First-principles data

formula; symmetry; system; functional; remark; result
orthorhombic Ca₂Ni; Cmcm; (001) slab, 4.0 Å film; LDA; -; WF 2.43 eV
tetragonal LaCoPdP₂; P4/nmm; (110) slab, 8.2 Å film; HSE12; doubtful: it includes the strain energy of another functional's geometry; γ_surf 1.41 J m⁻²